Calculated properties

the aqueous reaction SiF2(OH)(CH3) + H2O2 → SiF2(OH)(OCH3) + H2O, undissociated molecules at 1 mol/L in pure water, no explicit solvent | PBE0-D3(BJ)/SMD//B3LYP-D4 (remark: checked against only a few measurements) | Gibbs free energy of reaction at 25 °C -308.8 kJ mol⁻¹
HOCl + GeH4 reaction yielding HCl + GeH3(OH) in water, solutes in molecular (undissociated) form, 1 M in pure water, implicit solvation only | DLPNO-CCSD(T)/CBS//B3LYP-D4 plus ωB97M-V/SMD solvation (remark: checked against only a few measurements) | Gibbs free energy of reaction at 25 °C -275.1 kJ mol⁻¹
HCl + Zn(OH)(TeH)(H2O)2 reaction yielding ZnCl(OH)(H2O)2 + TeH2 in water, solutes in molecular (undissociated) form, 1 M in pure water, implicit solvation only | ωB97M-V/C-PCM//B3LYP-D4 (remark: checked against only a few measurements) | Gibbs free energy of reaction at 25 °C -30.7 kJ mol⁻¹
SiH2F(SiH3) + NH2OH reaction yielding SiH2F(ONH2) + SiH4 in water, solutes in molecular (undissociated) form, 1 M in pure water, implicit solvation only | ωB97M-V/SMD//B3LYP-D4 (remark: checked against only a few measurements) | Gibbs free energy of reaction at 25 °C -107.4 kJ mol⁻¹ | ΔE_elec of reaction -105.7 kJ mol⁻¹
H2O2 + Ge(OH)3(NHGeF3) reaction yielding GeF3(OOH) + Ge(OH)3(NH2) in water, solutes in molecular (undissociated) form, 1 M in pure water, implicit solvation only | PBE0-D3(BJ)/SMD//B3LYP-D4 (remark: checked against only a few measurements) | Gibbs free energy of reaction at 25 °C 30.9 kJ mol⁻¹
CH3C(O)OOH + SiF(OH)2(GeH3) reaction yielding CH3COOH + SiF(OH)2(OGeH3) in water, solutes in molecular (undissociated) form, 1 M in pure water, implicit solvation only | DLPNO-CCSD(T)/CBS//B3LYP-D4 plus ωB97M-V/SMD solvation (remark: checked against only a few measurements) | Gibbs free energy of reaction at 25 °C -480.7 kJ mol⁻¹
the aqueous reaction SiF2(NH2)(NHSiH3) + H2O2 → SiH3(NH2) + SiF2(NH2)(OOH), undissociated molecules at 1 mol/L in pure water, no explicit solvent | LC-ωPBE-D3(BJ)/SMD//B3LYP-D4 (remark: checked against only a few measurements) | Gibbs free energy of reaction at 25 °C 4.7 kJ mol⁻¹
H2O2 + Y(OH)2(OHf(OH)3)(H2O) = Hf(OH)3(OOH) + Y(OH)3(H2O) (aqueous, left to right), solutes in molecular (undissociated) form, 1 M in pure water, implicit solvation only | r2SCAN-D4/SMD//B3LYP-D4 (remark: checked against only a few measurements) | Gibbs free energy of reaction at 25 °C 8.4 kJ mol⁻¹
the aqueous reaction NH2OH + H16Si10 (SMILES [SiH2]1[SiH]2[SiH2][SiH]3[SiH2][SiH]1[SiH2][SiH]([SiH2]2)[SiH2]3) → H19NOSi10 (SMILES NO[SiH]1[SiH2][SiH]2[SiH2][SiH]([SiH3])[SiH2][SiH]([SiH2]1)[SiH2]2), undissociated molecules at 1 mol/L in pure water, no explicit solvent | ωB97M-V/C-PCM//B3LYP-D4 (remark: checked against only a few measurements) | Gibbs free energy of reaction at 25 °C -14.5 kJ mol⁻¹
aqueous-phase reaction of SiF3(OSiF3) with H3PO4 to form SiF3(OP(O)(OH)2) and SiF3(OH), solutes in molecular (undissociated) form, 1 M in pure water, implicit solvation only | ωB97M-V/SMD//B3LYP-D4 (remark: checked against only a few measurements) | Gibbs free energy of reaction at 25 °C 9.2 kJ mol⁻¹ | ΔE_elec of reaction 10.4 kJ mol⁻¹
SiHF(SiH3)2 + HOCl reaction yielding HCl + SiHF(SiH3)(OSiH3) in water, solutes in molecular (undissociated) form, 1 M in pure water, implicit solvation only | DLPNO-CCSD(T)/CBS//B3LYP-D4 plus ωB97M-V/SMD solvation (remark: checked against only a few measurements) | Gibbs free energy of reaction at 25 °C -446.7 kJ mol⁻¹
Si(OH)(NH2)2(OSiH3) + H2O2 reaction yielding Si(OH)(NH2)2(OOH) + SiH3(OH) in water, solutes in molecular (undissociated) form, 1 M in pure water, implicit solvation only | r2SCAN-D4/SMD//B3LYP-D4 (remark: checked against only a few measurements) | Gibbs free energy of reaction at 25 °C 21.8 kJ mol⁻¹
aqueous reaction step SiF3(Si(GeH3)3) + H2O2 → SiF3(OSi(GeH3)3) + H2O, solutes in molecular (undissociated) form, 1 M in pure water, implicit solvation only | PBE0-D3(BJ)/SMD//B3LYP-D4 (remark: checked against only a few measurements) | Gibbs free energy of reaction at 25 °C -476.2 kJ mol⁻¹
the aqueous reaction HCl + AlCl2(AsH2)(H2O) → AsH3 + AlCl3(H2O), undissociated molecules at 1 mol/L in pure water, no explicit solvent | ωB97M-V/C-PCM//B3LYP-D4 (remark: checked against only a few measurements) | Gibbs free energy of reaction at 25 °C -104.6 kJ mol⁻¹
aqueous reaction SiF3(N(CH3)2) + H3PO4 → CH3(NHCH3) + SiF3(OP(O)(OH)2), solutes in molecular (undissociated) form, 1 M in pure water, implicit solvation only | LC-ωPBE-D3(BJ)/SMD//B3LYP-D4 (remark: checked against only a few measurements) | Gibbs free energy of reaction at 25 °C -20.3 kJ mol⁻¹
CH3C(O)OOH + SiF2(OH)(CH3) reaction yielding CH3COOH + SiF2(OH)(OCH3) in water, solutes in molecular (undissociated) form, 1 M in pure water, implicit solvation only | LC-ωPBE-D3(BJ)/SMD//B3LYP-D4 (remark: checked against only a few measurements) | Gibbs free energy of reaction at 25 °C -318.2 kJ mol⁻¹